Computed values

B1WC run on barium calcium bismuth hydride (BaCaBiH) [P-6m2] finished: calculated electronic band gap = 1.2 eV
PET-OMat-S (machine-learned potential) run on cadmium zinc tin antimonide (CdZnSn2Sb4) [I-4], at 4.5 GPa (remark: without LO-TO splitting) finished: maximum zone-center phonon frequency (no LO-TO splitting) = 209 1/cm